DFT results

bond scission of adsorbed CH3C(C)CH that gives CH3C(C)C* and H* on ruthenium (10-15) by rev-vdW-DF2 (remark: not checked against measurements) → reaction energy (each species adsorbed separately) 0.31 eV